Simulation summary

HISS run on rhombohedral In4GaAsSb4 (No. 160), at 6 GPa finished: volume = 29.0 Å³ per atom